Calculated properties

Crystal	Case	Functional	Remark	Distance from Ta to its nearest bonded Cl neighbour [Å]	Ta-Cl bond length (max) [Å]	Distance from Ta to the nearest surface O atom [Å]	Longest adsorbate–surface Ta–O bond [Å]	Height z (z = 0 at the top heavy atom of the adsorbate-free surface) [Å]
Mo(110) with half a monolayer of O adsorbed at three-fold hollows in a (2×1) pattern	Ta atom (in Cl4Ta; bonded to 4 Cl, and to 2 O of the surface) of reacted TaCl5 (split into Cl4Ta (on Mo and O) and Cl (on Mo)), adsorbed at a surface density of 0.89 × 10¹⁴ per cm²	r²SCAN+rVV10	other products may be lower	2.31	2.55	1.97	2.00	1.4